Relaxed structures from a DFT study of interstitial O near the interface of amorphous Al2O3 on amorphous InGaZnO4

They can include metastable forms and reference structures, such as a clean host or a free molecule. Learned potentials proposed many of the starting structures, and made any amorphous part.

A periodic cell (Al52Ga20In20O159Zn20), relaxed in r2SCAN:
271
Lattice="11 0 0 0 11 0 0 0 25.6374" pbc="T T T"
O 0.284 9.895 0.224
Ga 8.347 3.732 0.334
O 7.564 9.411 0.263
In 2.567 3.874 0.541
O 5.602 7.075 0.462
Zn 6.991 0.214 0.712
Zn 3.558 0.512 0.675
Ga 5.68 5.22 1.082
O 9.032 5.296 1.134
In 3.547 7.443 1.076
O 1.387 7.704 1.108
In 9.429 9.052 1.057
O 5.84 3.166 1.191
In 10.98 6.112 1.182
O 3.829 5.319 1.377
O 9.088 2.626 1.63
O 3.353 9.765 1.576
O 0.406 0.929 1.739
O 3.076 2.128 1.69
Zn 10.989 2.853 1.659
Zn 1.475 9.64 1.828
O 0.949 4.421 2.193
O 5.835 0.235 2.367
O 9.657 7.521 2.543
O 8.795 10.57 2.456
Ga 5.8 2.065 2.594
O 6.406 5.547 2.843
Zn 8.466 5.789 2.972
Ga 10.369 0.27 3.095
O 4.333 7.664 3.061
Ga 2.853 1.978 3.481
Zn 8.858 2.848 3.532
O 0.414 9.7 3.49
In 4.288 9.841 3.473
O 1.078 6.687 3.672
O 7.173 2.045 3.83
O 4.606 2.649 3.91
Zn 5.005 4.662 3.965
Ga 1.358 4.843 3.977
Ga 10.759 7.949 3.97
In 7.385 10.885 4.15
O 2.926 0.309 4.18
O 9.364 4.522 4.276
Zn 2.905 7.081 4.259
In 6.044 7.291 4.314
O 1.647 2.977 4.395
O 10.115 1.437 4.492
O 6.032 9.353 4.475
O 3.222 5.159 4.564
O 7.941 6.867 5.011
Zn 1.612 10.141 5.042
O 2.972 8.787 5.118
Ga 5.716 2.398 5.522
O 6.186 4.205 5.526
O 8.782 10.042 5.493
Zn 0.117 2.944 5.67
O 10.666 8.092 5.766
O 0.858 4.899 5.894
O 6.586 0.865 5.952
In 8.286 4.962 5.98
O 5.056 6.8 6.133
In 2.792 4.025 6.386
In 9.774 0.533 6.506
O 4.137 2.308 6.596
In 8.682 8.22 6.611
O 0.833 10.728 6.724
Zn 0.294 6.515 6.751
In 3.878 8.274 6.943
O 9.702 2.624 7.02
Zn 2.727 0.912 7.105
O 1.483 2.512 7.187
O 4.13 10.377 7.314
Zn 5.645 5.376 7.384
O 9.411 6.277 7.399
O 1.746 7.668 7.611
In 6.346 10.803 7.682
O 7.418 4.423 7.807
O 7.032 8.79 7.797
Ga 0.809 9.279 7.898
O 3.99 4.496 8.031
O 8.428 0.402 8.158
In 8.074 2.544 8.52
O 6.063 1.87 8.647
Ga 4.396 2.702 8.562
O 10.104 9.018 8.591
In 0.24 3.039 8.809
Zn 8.53 5.504 9.04
O 3.317 1.154 9.121
O 4.187 8.311 9.055
Ga 3.862 10.205 9.225
O 5.918 6.099 9.273
O 1.939 9.748 9.351
O 10.942 1.091 9.506
O 9.434 3.798 9.646
Zn 2.243 7.586 9.58
In 6.299 8.134 9.66
O 5.688 10.382 9.809
O 1.691 3.888 10.009
In 9.341 10.94 10.019
Zn 1.635 0.505 10.117
Ga 9.979 7.891 10.115
O 8.308 7.063 10.223
Ga 4.686 5.278 10.346
O 4.532 3.411 10.384
O 0.476 6.908 10.364
Zn 6.093 1.264 10.556
O 8.045 1.517 10.588
O 3.192 6.401 10.766
Ga 2.877 2.997 11.197
O 9.759 9.36 11.282
In 1.201 5.32 11.595
O 2.169 1.391 11.697
In 9.181 2.854 11.729
O 3.382 9.372 11.811
O 5.429 5.932 12.016
Zn 7.52 6.286 11.972
Ga 4.218 7.513 11.966
O 5.892 8.487 11.951
O 5.202 1.227 12.235
O 10.953 3.678 12.255
O 8.11 4.54 12.382
Zn 4.998 10.331 12.385
O 2.837 4.23 12.533
O 10.108 1.062 12.733
Ga 0.926 1.269 13.034
Ga 9.797 8.942 13.085
O 8.3 7.759 13.201
Ga 2.287 9.135 13.312
Zn 4.346 4.899 13.431
O 0.546 8.285 13.4
O 3.255 7.373 13.499
O 0.596 5.618 13.634
Ga 5.921 2.043 13.681
O 7.778 2.187 13.747
Ga 6.691 8.449 13.757
O 1.517 10.758 13.909
O 5.869 3.847 14.008
Al 0.063 4.002 14.047
Al 7.745 4.069 14.043
O 6.254 10.206 14.052
O 0.99 2.52 14.331
Al 0.652 6.994 14.635
O 9.485 9.948 14.569
In 9.306 1.08 14.771
O 9.434 3.812 14.823
O 7.464 5.597 15.014
O 3.113 9.254 15.098
O 5.736 7.627 15.207
O 4.127 5.715 15.333
Al 3.649 7.53 15.315
O 5.319 1.464 15.376
O 10.204 7.252 15.589
O 1.977 6.796 15.738
Al 1.941 10.454 15.652
Al 6.19 10.944 15.658
O 3.075 3.417 15.833
Al 5.829 5.705 15.814
Al 8.64 6.505 16.033
Al 9.829 8.992 16.032
Al 1.408 2.534 16.079
O 0.667 4.282 16.079
Al 2.455 5.067 16.077
O 7.832 0.314 16.216
O 2.25 1.013 16.313
O 8.189 8.265 16.346
Al 4.594 2.769 16.421
O 0.455 9.688 16.38
O 10.529 1.885 16.453
Al 9.815 3.585 16.649
O 5.743 4.117 16.768
O 5.528 9.77 16.779
Al 6.513 8.241 16.919
O 8.069 2.811 17.218
O 8.918 5.154 17.171
O 6.65 6.414 17.345
O 3.962 7.689 17.276
Al 7.282 4.324 17.61
O 2.72 10.179 17.705
Al 7.896 1.16 17.771
Al 4.189 9.336 17.836
O 4.29 1.949 17.943
O 2.522 5.236 17.851
O 1.533 2.605 18.056
Al 0.974 9.61 18.099
Al 2.626 1.072 18.157
Al 2.728 6.907 18.31
O 10.305 3.532 18.484
O 6.479 0.544 18.641
Al 1.137 4.333 18.614
O 1.363 7.964 18.551
O 10.193 9.126 18.599
Al 10.882 1.82 18.652
O 6.741 8.525 18.7
O 0.862 0.244 18.832
O 9.317 0.844 18.767
O 0.099 5.772 18.857
Al 7.202 6.809 19.122
Al 9.447 5.063 19.205
O 7.469 4.752 19.314
O 8.934 6.852 19.314
Al 10.682 7.456 19.265
Al 5.114 1.524 19.49
O 4.556 9.372 19.618
Al 9.483 10.339 19.677
Al 6.38 9.999 19.779
O 3.323 0.897 19.91
O 3.458 6.793 19.926
O 1.832 4.291 20.326
O 5.955 6.41 20.317
O 6.03 2.8 20.44
O 0.456 1.965 20.453
O 7.99 10.177 20.507
Al 0.981 0.254 20.726
Al 4.856 7.787 20.706
Al 6.144 4.633 20.754
O 2.02 9.778 20.812
O 5.567 0.364 20.891
O 9.766 4.722 20.934
Al 2.957 5.488 20.993
O 0.089 7.479 20.998
Al 3.732 10.456 20.964
O 10.436 10.442 21.116
Al 1.329 3.038 21.485
O 4.378 4.55 21.483
O 6.197 8.782 21.471
Al 1.634 8.199 21.729
Al 6.587 1.701 21.833
Al 0.066 5.783 21.808
O 3.608 8.378 21.951
O 1.862 6.319 22.125
Al 7.594 9.624 22.131
O 8.274 2.35 22.261
O 7.171 4.846 22.303
Al 8.87 4.206 22.385
O 1.055 0.528 22.537
O 2.733 2.583 22.536
O 0.441 4.009 22.64
O 3.87 10.969 22.779
Al 10.632 10.275 22.883
O 6.995 0.114 23.009
Al 4.187 3.572 23.01
O 9.048 9.071 23.002
O 9.777 5.936 23.082
O 5.627 2.471 23.156
O 5.038 6.557 23.188
Al 2.515 0.971 23.327
O 0.778 8.881 23.261
Al 4.08 8.055 23.584
Al 5.366 10.832 23.728
Al 6.537 5.649 23.757
Al 9.235 7.444 23.756
Al 8.713 1.72 23.875
O 4.642 5.28 23.935
O 10.018 0.532 24.185
O 9.331 3.531 24.221
O 7.522 7.114 24.168
O 5.369 9.111 24.224
Al 0.117 3.931 24.338
O 2.816 7.996 24.741
O 4.007 3.218 24.798
O 2.161 0.534 24.967
Al 1.024 8.377 24.99
Al 5.715 2.538 25.055
O 7.525 1.9 25.201
O 6.793 4.581 25.184
O 1.023 5.133 25.23
O 10.251 7.646 25.212
Al 6.553 8.198 25.191
O 5.237 0.729 25.255
O 0.593 2.567 25.358
Al 0.458 0.732 25.502

A periodic cell (Al52Ga20In20O159Zn20), relaxed in r2SCAN:
271
Lattice="11 0 0 0 11 0 0 0 25.6374" pbc="T T T"
O 7.556 9.421 0.249
O 0.289 9.901 0.231
Ga 8.268 3.741 0.321
O 5.638 7.1 0.545
In 2.456 3.931 0.623
Zn 6.94 0.196 0.704
Zn 3.551 0.539 0.684
In 9.417 9.077 1.044
Ga 5.664 5.247 1.071
O 8.913 5.327 1.093
In 3.554 7.463 1.064
O 1.384 7.697 1.12
O 5.93 3.207 1.194
In 10.902 6.141 1.182
O 3.813 5.324 1.36
O 9.037 2.659 1.632
O 3.34 9.802 1.59
O 0.375 0.948 1.738
O 3.057 2.16 1.702
Zn 10.928 2.859 1.659
Zn 1.466 9.618 1.836
O 0.87 4.443 2.214
O 5.821 0.268 2.368
O 9.638 7.525 2.53
O 8.784 10.574 2.464
Ga 5.811 2.098 2.595
O 6.368 5.552 2.857
Zn 8.415 5.789 2.964
Ga 10.357 0.272 3.1
O 4.297 7.678 3.065
Ga 2.846 1.99 3.494
Zn 8.85 2.859 3.543
O 0.4 9.704 3.493
In 4.264 9.856 3.486
O 1.047 6.696 3.696
O 7.164 2.061 3.852
O 4.601 2.665 3.905
Zn 4.976 4.677 3.981
Ga 1.313 4.856 4
Ga 10.728 7.957 3.972
In 7.37 10.895 4.149
O 2.912 0.329 4.21
O 9.343 4.547 4.263
Zn 2.875 7.094 4.259
In 6.02 7.302 4.304
O 1.628 2.99 4.391
O 10.103 1.444 4.494
O 6.015 9.364 4.464
O 3.191 5.169 4.57
O 7.92 6.883 5.007
Zn 1.591 10.146 5.05
O 2.956 8.798 5.125
Ga 5.715 2.408 5.521
O 6.171 4.218 5.533
O 8.766 10.048 5.489
Zn 0.121 2.926 5.685
O 10.645 8.103 5.769
O 0.835 4.898 5.915
O 6.569 0.866 5.955
In 8.274 4.979 5.976
O 5.041 6.805 6.129
In 2.782 4.04 6.396
In 9.76 0.531 6.508
O 4.133 2.322 6.594
In 8.662 8.227 6.608
O 0.816 10.733 6.731
Zn 0.279 6.528 6.755
In 3.868 8.279 6.945
O 9.703 2.619 7.027
Zn 2.734 0.917 7.098
O 1.486 2.513 7.191
O 4.122 10.381 7.317
Zn 5.64 5.38 7.379
O 9.394 6.289 7.398
O 1.733 7.676 7.615
In 6.336 10.809 7.687
O 7.416 4.423 7.804
O 7.019 8.796 7.798
Ga 0.801 9.288 7.908
O 3.986 4.504 8.038
O 8.419 0.402 8.161
In 8.073 2.547 8.522
O 6.061 1.875 8.647
Ga 4.394 2.707 8.562
O 10.097 9.027 8.605
In 0.239 3.042 8.813
Zn 8.521 5.508 9.04
O 3.315 1.159 9.12
O 4.181 8.314 9.055
Ga 3.856 10.209 9.23
O 5.919 6.103 9.266
O 1.935 9.755 9.357
O 10.936 1.098 9.517
O 9.433 3.804 9.647
Zn 2.241 7.59 9.583
In 6.296 8.137 9.663
O 5.682 10.387 9.813
O 1.695 3.89 10.008
In 9.34 10.936 10.019
Zn 1.633 0.516 10.116
Ga 9.977 7.894 10.125
O 8.306 7.066 10.226
Ga 4.686 5.279 10.339
O 4.535 3.413 10.384
O 0.475 6.91 10.366
Zn 6.092 1.27 10.557
O 8.047 1.517 10.59
O 3.194 6.402 10.764
Ga 2.881 3 11.199
O 9.761 9.363 11.291
In 1.207 5.323 11.595
O 2.176 1.392 11.698
In 9.188 2.85 11.729
O 3.39 9.368 11.809
O 5.9 8.486 11.948
O 5.436 5.93 12.009
Zn 7.525 6.284 11.973
Ga 4.225 7.511 11.964
O 5.205 1.228 12.236
O 10.963 3.674 12.251
O 8.123 4.541 12.383
Zn 5.005 10.33 12.382
O 2.843 4.234 12.534
O 10.118 1.062 12.74
Ga 0.937 1.266 13.039
Ga 9.808 8.943 13.094
O 8.311 7.758 13.203
Ga 2.297 9.131 13.312
Zn 4.355 4.901 13.431
O 0.558 8.282 13.4
O 3.265 7.367 13.498
O 0.599 5.616 13.634
Ga 5.929 2.044 13.678
O 7.786 2.186 13.744
Ga 6.701 8.45 13.754
O 1.535 10.757 13.91
O 5.88 3.848 14.004
Al 0.073 3.997 14.041
Al 7.756 4.066 14.043
O 6.26 10.206 14.046
O 1.006 2.521 14.332
Al 0.665 6.992 14.636
O 9.505 9.947 14.58
In 9.314 1.078 14.774
O 9.449 3.802 14.822
O 7.479 5.593 15.015
O 3.133 9.251 15.091
O 5.751 7.626 15.204
O 4.142 5.714 15.335
Al 3.662 7.528 15.316
O 5.327 1.465 15.372
O 10.222 7.249 15.596
O 1.991 6.793 15.735
Al 1.966 10.451 15.652
Al 6.192 10.944 15.654
O 3.089 3.42 15.833
Al 5.844 5.71 15.815
Al 8.654 6.505 16.032
Al 9.849 8.99 16.046
Al 1.427 2.533 16.08
O 0.682 4.278 16.091
Al 2.47 5.069 16.083
O 7.836 0.312 16.208
O 2.271 1.012 16.311
O 8.204 8.265 16.335
Al 4.609 2.773 16.418
O 0.482 9.681 16.374
O 10.55 1.88 16.46
Al 9.837 3.583 16.647
O 5.76 4.119 16.765
O 5.535 9.769 16.776
Al 6.531 8.249 16.911
O 8.087 2.803 17.208
O 8.936 5.15 17.166
O 6.671 6.421 17.343
O 3.979 7.683 17.279
Al 7.304 4.318 17.597
O 2.742 10.172 17.698
Al 7.904 1.153 17.765
Al 4.21 9.327 17.849
O 4.309 1.953 17.939
O 2.541 5.235 17.858
O 1.551 2.598 18.06
Al 0.997 9.601 18.09
Al 2.647 1.066 18.154
Al 2.755 6.904 18.325
O 10.32 3.524 18.483
O 6.492 0.538 18.64
Al 10.891 1.805 18.63
Al 1.153 4.327 18.612
O 1.382 7.958 18.551
O 10.201 9.113 18.57
O 9.329 0.826 18.749
O 6.781 8.542 18.687
O 0.877 0.232 18.825
O 0.114 5.765 18.855
Al 7.222 6.831 19.111
Al 9.465 5.055 19.202
O 7.49 4.73 19.303
O 8.952 6.842 19.315
Al 10.702 7.45 19.26
Al 5.13 1.507 19.481
O 4.575 9.352 19.627
Al 9.485 10.32 19.66
Al 6.391 9.982 19.793
O 3.352 0.878 19.895
O 3.473 6.793 19.944
O 1.837 4.285 20.336
O 5.984 6.414 20.299
O 0.441 1.94 20.445
O 6.03 2.787 20.455
O 8.002 10.2 20.517
Al 0.974 0.231 20.718
Al 6.188 4.637 20.713
Al 4.878 7.761 20.774
O 2.034 9.775 20.814
O 5.581 0.355 20.891
O 9.791 4.712 20.933
Al 2.953 5.5 21.005
O 0.107 7.482 20.991
Al 3.748 10.434 20.962
O 10.442 10.403 21.097
O 4.406 4.561 21.412
Al 1.294 3.026 21.468
O 6.225 8.791 21.457
Al 1.659 8.197 21.745
Al 6.61 1.661 21.828
Al 0.078 5.791 21.804
O 3.611 8.371 21.976
O 1.857 6.314 22.133
Al 7.604 9.631 22.138
O 8.278 2.342 22.259
O 7.192 4.847 22.262
O 2.717 2.473 22.448
Al 8.879 4.207 22.379
O 1.021 0.49 22.538
Al 4.18 3.412 22.722
O 0.455 3.991 22.654
O 3.877 10.959 22.774
Al 10.625 10.253 22.876
O 6.992 0.111 23.02
O 9.06 9.078 23.005
O 5.598 2.429 23.141
O 9.797 5.941 23.078
Al 2.49 0.901 23.312
O 5.085 6.558 23.307
O 0.775 8.865 23.267
Al 4.138 7.952 23.592
Al 6.536 5.737 23.658
Al 5.356 10.824 23.748
Al 9.265 7.45 23.759
Al 8.734 1.731 23.871
O 10.019 0.534 24.194
O 9.314 3.549 24.215
O 3.971 4.409 24.176
O 7.577 7.114 24.198
Al 0.096 3.946 24.343
O 5.359 9.126 24.261
O 2.833 8.012 24.748
O 3.947 3.09 24.934
O 2.155 0.547 24.97
Al 5.784 2.594 25.026
O 6.629 4.554 25.045
Al 1.047 8.376 24.998
O 7.534 1.926 25.18
O 10.261 7.656 25.224
Al 6.549 8.183 25.18
O 5.236 0.78 25.255
O 0.956 5.157 25.26
O 0.581 2.586 25.37
Al 0.452 0.739 25.508

A periodic cell (Al52Ga20In20O159Zn20, charge +1, net moment 1 μB), relaxed in r2SCAN:
271
Lattice="11 0 0 0 11 0 0 0 25.6374" pbc="T T T"
O 7.553 9.46 0.224
O 0.28 9.91 0.231
Ga 8.232 3.736 0.346
In 2.526 3.935 0.489
O 5.65 7.146 0.616
Zn 6.927 0.232 0.702
Zn 3.541 0.543 0.697
Ga 5.659 5.27 1.077
O 8.912 5.322 1.104
In 3.538 7.485 1.103
O 1.361 7.713 1.147
In 9.401 9.091 1.058
O 5.884 3.22 1.174
In 10.902 6.136 1.217
O 3.803 5.36 1.308
O 9.07 2.649 1.601
Zn 10.967 2.884 1.639
O 3.332 9.788 1.574
O 0.394 0.963 1.733
O 3.063 2.198 1.652
Zn 1.458 9.642 1.854
O 0.907 4.455 2.192
O 5.792 0.283 2.347
O 8.772 10.605 2.442
O 9.62 7.54 2.535
Ga 5.785 2.115 2.581
O 6.353 5.551 2.863
Zn 8.4 5.806 2.97
Ga 10.348 0.297 3.081
O 4.269 7.682 3.094
Ga 2.823 2.019 3.447
Zn 8.842 2.87 3.511
O 0.376 9.723 3.493
In 4.252 9.866 3.481
O 1.023 6.705 3.7
O 7.154 2.073 3.817
O 4.578 2.674 3.894
Zn 4.961 4.687 3.986
Ga 1.315 4.862 3.984
Ga 10.711 7.976 3.977
O 2.878 0.341 4.131
In 7.354 10.912 4.126
O 9.332 4.548 4.253
Zn 2.843 7.112 4.286
In 6.004 7.31 4.302
O 1.617 2.998 4.381
O 6.008 9.374 4.446
O 10.092 1.463 4.475
O 3.18 5.185 4.573
O 7.907 6.882 4.992
Zn 1.582 10.188 5.037
O 2.935 8.829 5.129
Ga 5.685 2.415 5.512
O 6.152 4.22 5.529
O 8.75 10.05 5.458
Zn 0.104 2.951 5.673
O 10.633 8.121 5.776
O 6.549 0.876 5.929
O 0.825 4.907 5.906
In 8.259 4.976 5.965
O 5.032 6.823 6.132
In 2.766 4.049 6.397
In 9.745 0.541 6.465
O 4.111 2.325 6.593
In 8.64 8.231 6.585
Zn 0.262 6.533 6.745
O 0.803 10.751 6.726
In 3.849 8.293 6.941
O 9.69 2.623 7.011
Zn 2.702 0.933 7.121
O 1.466 2.525 7.189
O 4.105 10.4 7.315
Zn 5.627 5.391 7.372
O 9.375 6.298 7.388
O 1.72 7.683 7.611
In 6.319 10.814 7.66
O 7.396 4.426 7.792
O 7.01 8.806 7.789
Ga 0.791 9.296 7.891
O 3.979 4.512 8.036
O 8.408 0.404 8.119
In 8.06 2.543 8.489
Ga 4.392 2.714 8.549
O 6.053 1.866 8.627
O 10.09 9.041 8.608
In 0.229 3.043 8.816
Zn 8.5 5.51 9.022
O 3.303 1.175 9.142
O 4.165 8.325 9.052
Ga 3.844 10.224 9.223
O 5.915 6.111 9.268
O 1.922 9.768 9.35
O 10.921 1.117 9.564
O 9.404 3.796 9.624
Zn 2.24 7.612 9.578
In 6.281 8.146 9.649
O 5.67 10.383 9.809
O 1.716 3.877 9.99
In 9.333 10.9 9.952
Zn 1.614 0.51 10.147
Ga 9.976 7.882 10.112
O 8.303 7.062 10.22
Ga 4.686 5.278 10.336
O 4.558 3.41 10.373
O 0.483 6.917 10.369
Zn 6.089 1.263 10.534
O 8.044 1.476 10.572
O 3.193 6.411 10.764
Ga 2.901 2.975 11.171
O 9.763 9.357 11.278
In 1.264 5.332 11.564
O 2.18 1.39 11.728
In 9.162 2.834 11.679
O 3.38 9.37 11.828
Zn 7.516 6.265 11.948
O 5.431 5.927 12.014
Ga 4.218 7.509 11.976
O 5.891 8.482 11.953
O 10.928 3.724 12.144
O 5.225 1.221 12.228
O 8.125 4.528 12.392
Zn 5.016 10.326 12.364
O 2.868 4.217 12.503
O 10.141 1.131 12.784
Ga 0.962 1.292 13.085
Ga 9.807 8.9 13.06
O 8.306 7.726 13.202
Ga 2.29 9.143 13.323
Zn 4.362 4.882 13.426
O 0.567 8.258 13.399
O 3.26 7.367 13.517
Ga 5.948 2.033 13.668
O 0.693 5.561 13.67
Ga 6.7 8.436 13.747
O 7.803 2.199 13.78
Al -0.001 3.989 13.885
O 1.499 10.758 13.945
O 5.877 3.833 14.016
Al 7.756 4.067 14.053
O 6.266 10.19 14.052
O 0.995 2.618 14.342
O 9.498 9.921 14.536
Al 0.704 6.964 14.629
In 9.313 1.048 14.771
O 9.484 3.883 14.837
O 7.475 5.58 15.043
O 3.109 9.246 15.113
O 5.767 7.623 15.225
O 4.147 5.716 15.343
Al 3.668 7.529 15.322
O 5.337 1.45 15.355
O 10.233 7.218 15.548
Al 1.939 10.439 15.682
Al 6.2 10.93 15.654
O 3.082 3.414 15.833
Al 5.845 5.729 15.836
O 1.996 6.786 15.783
Al 8.682 6.477 16.02
Al 9.852 8.955 15.971
Al 1.405 2.54 16.096
Al 2.511 5.066 16.112
O 7.848 0.292 16.209
O 2.247 1.014 16.302
O 10.533 1.876 16.427
Al 4.626 2.777 16.373
O 0.717 4.275 16.405
O 8.242 8.235 16.375
O 0.441 9.665 16.416
Al 9.835 3.573 16.662
O 5.753 4.128 16.768
O 5.558 9.758 16.799
Al 6.558 8.235 16.945
O 8.075 2.803 17.213
O 8.939 5.158 17.204
O 3.993 7.693 17.283
O 6.67 6.417 17.384
Al 7.292 4.327 17.598
O 2.726 10.176 17.702
Al 7.926 1.141 17.761
Al 4.205 9.339 17.844
O 4.339 1.945 17.887
O 2.612 5.223 17.898
Al 2.664 1.079 18.133
O 1.541 2.544 18.101
Al 0.975 9.586 18.128
Al 2.772 6.906 18.306
Al 1.095 4.319 18.428
O 10.278 3.479 18.508
O 6.515 0.51 18.634
O 1.418 7.955 18.607
Al 10.89 1.784 18.684
O 6.809 8.524 18.729
O 10.252 9.049 18.721
O 9.335 0.78 18.763
O 0.084 5.739 18.847
O 0.87 0.205 18.88
Al 9.442 5.022 19.204
Al 7.253 6.811 19.177
O 7.489 4.76 19.305
Al 10.781 7.398 19.343
Al 5.181 1.538 19.422
O 8.995 6.829 19.508
O 4.561 9.355 19.639
Al 9.478 10.287 19.706
Al 6.399 9.977 19.788
O 3.385 0.962 19.853
O 3.486 6.75 19.928
O 1.773 4.277 20.287
O 6.13 2.76 20.387
O 5.979 6.402 20.355
O 0.394 1.922 20.495
O 7.989 10.178 20.564
Al 6.208 4.594 20.729
Al 0.948 0.234 20.755
Al 3.115 5.284 20.763
Al 4.843 7.755 20.766
O 2.125 9.863 20.85
O 5.569 0.362 20.866
O 9.704 4.589 20.94
Al 3.819 10.591 20.914
O 0.535 7.186 21.089
O 10.474 10.306 21.129
O 4.478 4.425 21.408
Al 1.294 3.023 21.457
O 6.153 8.79 21.503
Al 6.55 1.661 21.833
Al 10.916 5.62 21.792
Al 1.72 8.408 21.796
O 3.521 8.142 22.041
Al 7.557 9.614 22.177
O 8.244 2.258 22.26
O 7.186 4.818 22.278
Al 8.783 4.042 22.367
O 2.362 5.814 22.408
O 2.685 2.475 22.463
O 0.989 0.483 22.571
O 0.448 4.032 22.636
O 3.86 10.933 22.749
Al 4.077 3.509 22.947
Al 10.587 10.265 22.925
O 6.935 0.089 23.039
O 9.048 9.082 23.01
O 5.571 2.471 23.107
O 9.767 5.985 23.059
Al 2.479 0.896 23.313
O 0.772 8.876 23.281
O 2.88 5.071 23.386
O 5.048 6.388 23.495
Al 6.607 5.731 23.691
Al 4.133 7.837 23.658
Al 9.256 7.469 23.785
Al 5.312 10.779 23.768
Al 8.673 1.686 23.902
O 9.976 0.517 24.213
O 9.282 3.52 24.165
O 7.56 7.158 24.195
Al 0.048 3.937 24.341
O 5.32 9.071 24.259
O 4.031 3.364 24.748
O 2.793 7.955 24.758
O 2.156 0.539 24.968
Al 5.682 2.606 25.007
Al 1.027 8.374 25.04
O 6.673 4.597 25.079
O 5.187 0.775 25.233
O 7.477 1.935 25.19
O 10.25 7.67 25.236
Al 6.54 8.201 25.22
O 0.572 2.573 25.323
O 0.887 5.155 25.253
Al 0.453 0.741 25.513
